{"formula": "bare Co(0001) surface", "case": "recoil ejection of Co from the surface, outermost Co, 9-fold Co-Co bonded to the surface, knocked at 50° to the outward normal with a random open azimuth, 8.514 eV recoil, single trajectory, 0.63 nm² slab cell, 0 K", "xc": "r2SCAN molecular dynamics", "Co rise (t = 117.78 fs) [Å]": 3.53, "Co rise (t = 148.63 fs) [Å]": 4.01, "Co rise (t = 194.07 fs) [Å]": 4.52}